First-principles data

- a-HfAl₂O₅, reaction Hf-O + H2O → Hf-OH + H-O of one molecule with one Hf-O bond, for a single typical 2 Å bond, target Hf 7-fold coordinated by O, leaving O attached to 1 Al and 2 Hf at 103° and 121° to the bond: r2SCAN+rVV10 (remark: not checked against measurements; a learned potential made the glass; the search is unsure in glasses with a metal) energy of the molecule beside the bond before it reacts (relative to the free gas and the empty glass) 0.04 eV
- low-k organosilicate glass (SiCOH) with a 2:3 CH3:Si ratio (Si₂₇C₁₈O₄₅H₅₄ supercell), reaction Si-O + CH3OH → Si-OCH3 + H-O of one molecule with one Si-O bond, at one Si–O–Si bridge of 126° chosen for a low-energy transition state and product, scissile bond 1.63 Å, 4 O around the attacked Si, 2 Si around the leaving O: rev-vdW-DF2 on r2SCAN+rVV10 geometries (remark: not checked against measurements; the glass is a bond-switching model) energy of the molecule beside the bond before it reacts (relative to the free gas and the empty glass) -0.48 eV
- amorphous SiOCN network in which 11% of the atoms are hydrogen (simulation cell Si₄₀O₄₀N₁₈C₁₀H₁₄), reaction Si-C + NH3 → Si-NH2 + H-C of one molecule with one Si-C bond, at one 1.89 Å bond picked for a low transition state, with the attacked Si bonded to 2 O, 1 N and 1 C, and the leaving C to 2 H and 2 Si at angles of 101°, 111° and 118° to the bond: rev-vdW-DF2 on r2SCAN+rVV10 geometries (remark: not checked against measurements; the glass is a bond-switching model) energy of the molecule beside the bond before it reacts (relative to the free gas and the empty glass) -0.11 eV
- organosilicate glass (SiCOH) with CH2 as a quarter of its bridges (modelled as Si32C16O48H32), reaction Si-O + HBr → Si-Br + H-O of one molecule with one Si-O bond, at one 1.62 Å bond picked as typical, with the attacked Si bonded to 4 O, and the leaving O to 2 Si at an angle of 144° to the bond: r2SCAN on r2SCAN+rVV10 geometries (remark: not checked against measurements; the glass is a bond-switching model) energy of the molecule beside the bond before it reacts (relative to the free gas and the empty glass) 0.55 eV
- hydrogenated amorphous silicon carbonitride (a-SiCN:H, 39 at.% H, Si₃₆N₂₂C₂₈H₅₄ cell), reaction Si-H + HF → Si-F + H2 of one molecule with one Si-H bond, Si–H 1.5 Å, one bond taken as typical, target Si bearing 1 H, 1 N and 2 C, outgoing H linked to 1 Si: r2SCAN on r2SCAN+rVV10 geometries (remark: not checked against measurements; the glass is a bond-switching model) energy of the molecule beside the bond before it reacts (relative to the free gas and the empty glass) -0.23 eV
- hydrogenated amorphous silicon carbonitride (SiCN:H) with 21% H (modelled as Si46N32C26H28), reaction Si-C + HF → Si-F + H-C of one molecule with one Si-C bond, at one 2.03 Å bond picked for a low transition state, with the attacked Si bonded to 2 N and 2 C, and the leaving C to 4 Si at angles of 112°, 121° and 131° to the bond: rev-vdW-DF2 on r2SCAN+rVV10 geometries (remark: not checked against measurements; the glass is a bond-switching model; this glass's gap and easiest reactions may be those of defects) energy of the molecule beside the bond before it reacts (relative to the free gas and the empty glass) 0.00 eV
- reduced-density amorphous SiO₂, reaction Si-O + HF → Si-F + H-O of one molecule with one Si-O bond, single typical site: bond length 1.62 Å, Si under attack with 4 O neighbors, departing O with 2 Si neighbors and a bond angle of 125°: r2SCAN+rVV10 (remark: not checked against measurements; the glass is a bond-switching model) energy of the molecule beside the bond before it reacts (relative to the free gas and the empty glass) -0.16 eV
- borophosphosilicate glass (Si₂₈B₆P₄O₇₅, B:P:Si = 3:2:14), reaction B-O + HCl → B-Cl + H-O of one molecule with one B-O bond, at one 1.37 Å bond of the attacked BO3 unit, selected for low transition-state energy, the leaving O bridging 1 B and 1 Si at an angle of 127°: r2SCAN+rVV10 (remark: not checked against measurements; the glass is a bond-switching model) energy of the molecule beside the bond before it reacts (relative to the free gas and the empty glass) -0.25 eV
- a-Si₄O₅N₂, reaction Si-O + NH3 → Si-NH2 + H-O of one molecule with one Si-O bond, one representative site, d(Si–O) = 1.62 Å, ∠Si–O–Si = 124°, attacked Si bound to 3 O + 1 N, leaving O to 2 Si: r2SCAN+rVV10 (remark: not checked against measurements; a learned potential made the glass) energy of the molecule beside the bond before it reacts (relative to the free gas and the empty glass) -0.29 eV
- FSG (SiOF) with 7 at.% F (modeled as Si₃₆F₈O₆₈), reaction Si-F + HCl → Si-Cl + HF of one molecule with one Si-F bond, single site chosen for low TS energy, bond length: 1.58 Å, attacked Si coordination: F 1.58 Å, O 1.61 Å, O 1.61 Å, O 1.61 Å, leaving F coordination: 1 Si: rev-vdW-DF2 on r2SCAN+rVV10 geometries (remark: not checked against measurements; the glass is a bond-switching model) energy of the molecule beside the bond before it reacts (relative to the free gas and the empty glass) -0.34 eV
- amorphous ZrO2, reaction Zr-O + H2 → Zr-H + H-O of one molecule with one Zr-O bond, at one 2.07 Å bond picked for a low transition state, with the attacked Zr bonded to 6 O, and the leaving O to 3 Zr at angles of 126° and 129° to the bond: r2SCAN on r2SCAN+rVV10 geometries (remark: not checked against measurements; a learned potential made the glass; other bonds change too; the search is unsure in glasses with a metal) energy of the molecule beside the bond before it reacts (relative to the free gas and the empty glass) 0.61 eV
- a-Al₂SiO₅, reaction Si-O + HF → Si-F + H-O of one molecule with one Si-O bond, single typical site: bond length 1.63 Å, Si under attack with 4 O neighbors, departing O with 2 Si neighbors and a bond angle of 170°: r2SCAN on r2SCAN+rVV10 geometries (remark: not checked against measurements; a learned potential made the glass; other bonds change too; the search is unsure in glasses with a metal) energy of the molecule beside the bond before it reacts (relative to the free gas and the empty glass) -0.28 eV
- amorphous organosilicate dielectric (SiCOH) containing one -CH3 group per silicon atom (simulated as Si₂₂C₂₂O₃₃H₆₆), reaction Si-CH3 + HF → Si-F + CH4 of one molecule with one Si-CH3 bond, scission of a representative 1.84 Å bond, with 3 O and 1 C around the attacked silicon and 3 H and 1 Si around the leaving carbon, whose other bonds lie 109°, 111° and 113° from it: PBE0-D3(BJ) on r2SCAN+rVV10 geometries (remark: not checked against measurements; the glass is a bond-switching model) energy of the molecule beside the bond before it reacts (relative to the free gas and the empty glass) -0.37 eV
- a-SiO₂ (1 OH per 6 Si, Si₃₆O₇₅H₆ supercell), reaction Si-OH + H2O → Si-OH + H2O of one molecule with one Si-OH bond, local environment of one typical 1.61 Å bond: 4 O around the attacked Si, 1 H and 1 Si on the leaving O, whose remaining bond makes 127° with that bond: r2SCAN+rVV10 (remark: not checked against measurements; the glass is a bond-switching model) energy of the molecule beside the bond before it reacts (relative to the free gas and the empty glass) -0.56 eV
- amorphous SiBCN network in which 8% of the atoms are hydrogen (simulation cell Si₂₈B₂₄N₅₄C₈H₁₀), reaction B-C + H2 → B-H + H-C of one molecule with one B-C bond, one typical scissile bond (1.57 Å), attack at B bearing 2 N and 1 C, leaving-group C attached to 2 B and 2 Si at 108°, 113° and 114° to the scissile bond: r2SCAN on r2SCAN+rVV10 geometries (remark: not checked against measurements; the glass is a bond-switching model; this glass's gap and easiest reactions may be those of defects) energy of the molecule beside the bond before it reacts (relative to the free gas and the empty glass) 0.49 eV
- amorphous Hf2Si2O5N2, reaction Si-N + HF → Si-F + H-N of one molecule with one Si-N bond, at one 1.7 Å bond picked as typical, with the attacked Si bonded to 2 O and 2 N, and the leaving N to 3 Si at angles of 122° and 123° to the bond: rev-vdW-DF2 on r2SCAN+rVV10 geometries (remark: not checked against measurements; a learned potential made the glass; other bonds change too; the search is unsure in glasses with a metal) energy of the molecule beside the bond before it reacts (relative to the free gas and the empty glass) -0.79 eV
- amorphous hydrogenated silicon nitride (SiN:H) with 20 atomic percent hydrogen (simulation cell Si₄₄N₆₂H₂₆), reaction Si-N + H2 → Si-H + H-N of one molecule with one Si-N bond, one typical bond, r = 1.8 Å, θ(Si–N–Si) = 113°/140° to it, nearest neighbors of attacked Si: 4 N, of leaving N: 3 Si: r2SCAN+rVV10 (remark: not checked against measurements; the glass is a bond-switching model) energy of the molecule beside the bond before it reacts (relative to the free gas and the empty glass) 0.06 eV
- amorphous Si₄₀C₄₄H₆₀ (SiC:H, [H] = 42 at.%), reaction Si-Si + NH3 → Si-NH2 + H-Si of one molecule with one Si-Si bond, at one 2.39 Å bond picked for a low transition state, with the attacked Si bonded to 2 C and 2 Si, and the leaving Si to 1 H, 2 C and 1 Si at angles of 98°, 116° and 116° to the bond: PBE0-D3(BJ) on r2SCAN+rVV10 geometries (remark: not checked against measurements; the glass is a bond-switching model) energy of the molecule beside the bond before it reacts (relative to the free gas and the empty glass) -0.08 eV
- a-HfO₂, reaction Hf-O + NH3 → Hf-NH2 + H-O of one molecule with one Hf-O bond, at one Hf–O–Hf bridge of 113° chosen for a low-energy transition state and product, scissile bond 1.92 Å, 7 O around the attacked Hf, 2 Hf around the leaving O: rev-vdW-DF2 on r2SCAN+rVV10 geometries (remark: not checked against measurements; a learned potential made the glass; other bonds change too; the search is unsure in glasses with a metal) energy of the molecule beside the bond before it reacts (relative to the free gas and the empty glass) -0.46 eV
- a-Si₂N₂O, reaction Si-N + H2O → Si-OH + H-N of one molecule with one Si-N bond, for one 1.87 Å Si–N linkage singled out for a low-lying reaction product, its attacked Si joined to 1 O and 3 N and its outgoing N bridging 3 Si at 89° and 153° to the linkage: rev-vdW-DF2 on r2SCAN+rVV10 geometries (remark: not checked against measurements; a learned potential made the glass) energy of the molecule beside the bond before it reacts (relative to the free gas and the empty glass) -0.40 eV
- Si₄₄O₆₆ model of amorphous SiOₓ with x = 1.5, reaction Si-O + H2O → Si-OH + H-O of one molecule with one Si-O bond, one Si–O–Si linkage of 121° picked for low TS energy, reacting bond 1.65 Å, with 3 O and 1 Si on the attacked Si and 2 Si on the leaving O: PBE0-D3(BJ) on r2SCAN+rVV10 geometries (remark: not checked against measurements; the glass is a bond-switching model) energy of the molecule beside the bond before it reacts (relative to the free gas and the empty glass) -0.42 eV
- a-C:H with 36 at.% H (modeled as C₉₆H₅₄), reaction C=C + HF → C(F)-CH of one molecule with one C=C bond, at one 1.32 Å bond picked as typical, with the attacked C bonded to 3 C, and the double bond's other C to 3 C at angles of 116° and 126° to the bond: PBE0-D3(BJ) on r2SCAN+rVV10 geometries (remark: not checked against measurements; the glass is a bond-switching model) energy of the molecule beside the bond before it reacts (relative to the free gas and the empty glass) -0.46 eV
- carbon-doped oxide (SiCOH) with one CH3 for every three Si (amorphous Si₃₀C₁₀O₅₅H₃₀ model), reaction Si-O + HCl → Si-Cl + H-O of one molecule with one Si-O bond, one 1.63 Å bond chosen for a low-energy final state, first coordination shell 3 O + 1 C around the attacked Si and 2 Si around the leaving O, whose bond angle is 151°: PBE0-D3(BJ) on r2SCAN+rVV10 geometries (remark: not checked against measurements; the glass is a bond-switching model) energy of the molecule beside the bond before it reacts (relative to the free gas and the empty glass) -0.06 eV
- a-Zn₂SiO₄, reaction Zn-O + H2O → Zn-OH + H-O of one molecule with one Zn-O bond, for cleavage of one typical Zn–O bond of length 2.07 Å, Zn center bound to 5 O, departing O bound to 1 Si and 3 Zn, angles at O of 96°, 117° and 121° to the bond: rev-vdW-DF2 on r2SCAN+rVV10 geometries (remark: not checked against measurements; a learned potential made the glass; other bonds change too; the search is unsure in glasses with a metal) energy of the molecule beside the bond before it reacts (relative to the free gas and the empty glass) 0.82 eV
- Si-rich hydrogenated amorphous silicon nitride (a-SiN:H, 13 at.% H, Si₅₂N₅₆H₁₆ supercell), reaction Si-N + H2 → Si-H + H-N of one molecule with one Si-N bond, one typical bond, r = 1.71 Å, θ(Si–N–Si) = 105°/117° to it, nearest neighbors of attacked Si: 4 N, of leaving N: 3 Si: rev-vdW-DF2 on r2SCAN+rVV10 geometries (remark: not checked against measurements; the glass is a bond-switching model) energy of the molecule beside the bond before it reacts (relative to the free gas and the empty glass) -0.07 eV
- amorphous Ta2O5, reaction Ta-O + H2O → Ta-OH + H-O of one molecule with one Ta-O bond, at one 2.05 Å bond picked as typical, with the attacked Ta bonded to 6 O, and the leaving O to 3 Ta at angles of 108° and 124° to the bond: rev-vdW-DF2 on r2SCAN+rVV10 geometries (remark: not checked against measurements; a learned potential made the glass; other bonds change too; the search is unsure in glasses with a metal) energy of the molecule beside the bond before it reacts (relative to the free gas and the empty glass) 0.31 eV
- a-LaAlO₃, reaction La-O + H2O → La-OH + H-O of one molecule with one La-O bond, one representative bond of length 2.48 Å between the attacked La (bound to 8 O) and the departing O (bound to 4 La, at 94°, 98° and 147° to the bond): rev-vdW-DF2 on r2SCAN+rVV10 geometries (remark: not checked against measurements; a learned potential made the glass; other bonds change too; the search is unsure in glasses with a metal) energy of the molecule beside the bond before it reacts (relative to the free gas and the empty glass) -0.08 eV